Calculated properties

CoAl(10-10) surface (R-3m, no. 166) (3.9-Å-thick slab) was studied in DFT-PBE, where its density of states within about 0.2 eV of the Fermi energy equals 1.028 states/eV per atom, its spin polarization ratio near the Fermi energy equals -48.02 % and its largest local magnetic moment (spin contribution) equals 1.385 Bohr magnetons.
Within DFT-PBEsol, ZrWTe₈(110) surface (P422, no. 89) (9.1-Å-thick slab) is found to have a density of states within about 0.2 eV of the Fermi energy of 0.425 states/eV per atom.
A 2D sheet of ScNbS₂Se₂ (C2/m, no. 12) (2 ML) was studied in PBE+D3(BJ), where its density of states within about 0.2 eV of the Fermi energy equals 0.180 states/eV per atom.
LiMnAs(100) surface (P4/nmm, no. 129) (3.8-Å-thick slab) was studied in DFT-PBEsol (remark: not the ground state), where its density of states within about 0.2 eV of the Fermi energy equals 0.739 states/eV per atom, its spin polarization ratio near the Fermi energy equals -27.31 % and its largest local magnetic moment (spin contribution) equals 2.796 Bohr magnetons.
CrB-type CaSi(001) surface (11.7-Å-thick slab) was studied in optB88-vdW (remark: doubtful), where its density of states within about 0.2 eV of the Fermi energy equals 0.221 states/eV per atom.
Within DFT (LDA), PdNiSeTe(11-20) surface (P3m1, no. 156) (5.9-Å-thick slab) is found to have a density of states within about 0.2 eV of the Fermi energy of 0.595 states/eV per atom.
Within DFT-PBEsol, TaGe₂Sb (R3m, no. 160) is found to have a density of states within about 0.2 eV of the Fermi energy of 0.545 states/eV per atom and an average Fermi velocity of 3.870 10⁵ m/s.
A 2D sheet of ordered FeS₀.₅Se₀.₅ (P4mm, no. 99) (1 layer thick) was studied in DFT (LDA) (remark: doubtful), where its density of states within about 0.2 eV of the Fermi energy equals 0.607 states/eV per atom.